amorphous InGaZnO4 of low density (4.75 g/cm³), Zn atom (bonded to 5 O at 1.95 to 2.13 Å), defect-free, quenched sample 1 / r2SCAN with semicore states (remark: such values missed their lab check; a learned potential made the glass) / QCC C_Q for Zn-67: 19.6 MHz